Calculated properties

Calculations on Sc3PtGa5 intermetallic in P-62m with PET-OMat-S (machine-learned potential) yield a min. optical phonon freq. at Γ (imag. as negative) of 90.18 cm^-1.
With HISS, we obtain for a (100)-oriented surface of MgLaPd2Al intermetallic in P4/nmm (8.5 Å thin film) a vacuum work function of 3.62 eV.
Calculations on the (10-10) surface of Y6PdBi2 in P-62m (7.2 Å film) with PBEsol yield a density of states within about 0.2 eV of the Fermi energy of 1.295 states/eV per atom.
With PBE0, we obtain for a W atom occupying a Si lattice site (WSi) in chalcopyrite zinc silicon diphosphide (1 in every 8 substituted) (remark: doubtful: the moment doesn't fit the electron count, so bands are partly filled on this k-mesh) a calculated gap between the highest occupied and lowest unoccupied levels of 0.000 eV, a total spin magnetic moment of the cell of 1.5 μ_B and a highest spin moment of any atom of 1.040 μ_B.
Calculations on a sheet of BiSb2GaTe6 in P1 (1 layer) with HSE12s (remark: doubtful: this k-mesh is coarse for a metal) yield a conduction band minimum below the vacuum level of 4.50 eV.
With r²SCAN, we obtain for V substituting for Zr in C15 ZrMo2 in Fd-3m (1 in 8) a density of states within about 0.4 eV of the Fermi energy of 0.603 states/eV per atom.
Calculations on a Mn atom occupying a Si lattice site (MnSi) in nickel monosilicide (NiSi) in Pmmn (1 in every 16 substituted) with OFR2 yield a density of states within about 0.4 eV of the Fermi energy of 0.264 states/eV per atom, a DOS spin polarization near EF of -7.50 %, a total spin magnetic moment of the cell of 4.29 μ_B and a highest spin moment of any atom of 3.563 μ_B.
Calculations on Ti5WZn2 in I4/mmm with BEEF-vdW (remark: doubtful: it includes the strain energy of another functional's geometry) yield a formation energy of -0.08 eV per atom.
With r²SCAN, we obtain for a neutral missing Au atom (Va_Au) in V6IrAu intermetallic in Pm-3 (32-atom simulation cell, with respect to the elemental phases) a ΔEf of 3.68 eV.
Calculations on a (110)-oriented surface of In2SbTe in P4/mmm (6.1 Å thin film) with MS-B86bl yield a vacuum work function of 4.51 eV.
Calculations on a (11-20)-oriented surface of lutetium oxyselenide (Lu2O2Se) in P-3m1 (5.6 Å thin film) with HSE06 yield an avg. NN distance rNN of 2.301 angstrom, a film thickness measured between the outermost atomic centers of 4.236 angstrom and a minimum atomic pair distance r_min of 2.120 angstrom.
Calculations on ytterbium vanadate (YbVO4) in I4_1/amd with HSE06 (remark: doubtful: it includes the strain energy of another functional's geometry) yield a formation energy of -2.70 eV per atom.